Calculations on the (11-20) surface of Nb4AgSnC2 (space group P-6m2) (7.9 Å film) with LDA (remark: doubtful: it includes the strain energy of another functional's geometry) yield a specific surface energy of 2.5 J/m². With HSEsol, we obtain for the (10-10) surface of La6RhCo2 (space group No. 162) (film 12.1 angstroms in thickness) (remark: doubtful: it includes the strain energy of another functional's geometry) a specific surface energy of 1.0 J/m². Calculations on the (11-20) surface of Ag3Cu2Al3 (space group No. 160) (film 7.1 angstroms in thickness) with HSE06 (remark: doubtful: it includes the strain energy of another functional's geometry) yield a specific surface energy of 1.0 J/m². Calculations on the (110) surface of PtGe2 (space group No. 58) (film 8.5 angstroms in thickness) with PBEsol yield a specific surface energy of 1.1 J/m².